Simulation summary

Formula  System  Functional  Remark  E_a,des of the gaseous product at 250 °C (Arrhenius) [eV]  Decadic logarithm of the rate constant for release of the gaseous product from the surface in s⁻¹ at 250 °C
methyl-functionalized amorphous SiO₂ (model of SiOCH) with 2.8 Si-CH₃/nm² and 1.4 OH/nm²  reaction O-H* + Ru(EtCp)(NC4H4) → O-Ru(EtCp)* + pyrrole (Ru(EtCp)(NC4H4) = (ethylcyclopentadienyl)(pyrrolyl)ruthenium), lateral cell area 1.45 nm², under 10 Pa of gas  transition-state theory on optB88-vdW//r²SCAN+rVV10  not checked against measurements; one patch of a glass that a learned potential made; the slab may have a lower form  1.21  5.7